First-principles data

Task: estimate the r2SCAN ΔSCF result for the nearest metal to an H on metal at an O vacancy holding one H (charge -1; with two electrons trapped on metals) in InGaZnO4 (amorphous, low density, 5.24 g/cm³) (remark: not checked against measurements; a learned potential made the glass; some sites may ionize in a larger cell; most sites are probably less stable than at charge +1).
Answer: scatter (1σ) of the core-level Zn 2p binding-energy shift (over 8 sites where that is Zn) 0.36 eV